DFT results

tetragonal InAlSi$_2$Te$_6$ (space group I4/mcm), H in an interstitial position
functional: r²SCAN+rVV10, against HSE06's band edges
E$_f$(H_i⁺, E$_F$ = E$_{VBM}$): 1.47 eV

orthorhombic AgTaS$_3$ (space group Pnma), H in an interstitial position
functional: r²SCAN, against HSE06's band edges
E$_f$(H_i⁺, E$_F$ = E$_{VBM}$): 0.03 eV